DFT results

Compound & Symmetry & Case & Theory & Remark & Result \\
\hline
SrCa3S4 & R-3m & - & HSE & - & calculated band gap 3.38 eV \\
Co2NiGe2 & R3m & - & r²SCAN & without LO-TO splitting & highest zone-center phonon frequency 280 cm-1 \\
Y2Ir2In & Immm & -3% biaxial strain in the (100) plane & DFT-LDA & - & calculated band gap 0.00 eV \\
HfSeH2 & R3m & - & HSE & without LO-TO splitting & highest zone-center phonon frequency 1418 cm-1 \\